Calculated properties

## Cu_Al at the CSL interface between Al3Sc(111) and wurtzite AlN(000-1) with N termination of the AlN, A = 1.16 nm² per solute, coincidence lattice of 4:13 surface meshes, azimuthal rotation 13.9°, AlN strained by 3.2% and 3.2%
r2SCAN results
remark: not checked against measurements; an idealized interface, with no sites tried inside the AlN; the conductor would break within itself first; the fracture surfaces are metastable
free-surface segregation energy from a substitutional site in bulk Al3Sc (negative if bound), solute on the Al3Sc fracture surface: -0.14 eV

## Ru substitution for Al at the coincidence-lattice interface between Al3Sc(111) and O-terminated α-quartz SiO2(0001), A = 0.87 nm² per solute, coincidence lattice of 3:4 surface meshes, azimuthal rotation 30°, SiO2 strained by 1.7% and 1.7%
r2SCAN results
remark: not checked against measurements; an idealized interface, with no sites tried inside the SiO2; the partner has distorted; a lower structure may exist; the conductor would break within itself first; the fracture surfaces are metastable; the bare oxygen-rich face may have a lower form
free-surface segregation energy from a substitutional site in bulk Al3Sc (negative if bound), solute on the Al3Sc fracture surface: 0.05 eV